Calculated properties

Calculations on intermetallic NbVCu (P2₁/m) with r²SCAN yield a Nb-4d N(EF) per eV per Nb atom of 0.89, a V-3d N(EF) per eV per V atom of 0.98 and a Cu-3d N(EF) per eV per Cu atom of 0.16.